Calculated properties

With hybrid DFT (HSE06), we obtain for RbScTe2 [P63/mmc] a calculated direct band gap of 2.31 eV and a calculated SOC-corrected band gap of 1.32 eV.

Calculations on MgCu<sub>2</sub>GeSe<sub>4</sub> [No. 31] with hybrid DFT (HSE06) yield a calculated direct band gap of 1.37 eV and a calculated SOC-corrected band gap of 1.32 eV.

In experiments on In2ZnTe4 (I-4), the smallest direct gap is 1.87 eV (reflectivity). Calculations on defect chalcopyrite In<sub>2</sub>ZnTe<sub>4</sub> with DFT (PBEsol) yield a calculated direct band gap of 0.87 eV.

Calculations on Ge<sub>7</sub>SbO<sub>15</sub>F [No. 1] with hybrid DFT (HSE06) yield a calculated direct band gap of 4.74 eV, a crystal density of 3.56 g/cm3 and an energy above the convex hull of competing phases of 47 meV atom⁻¹.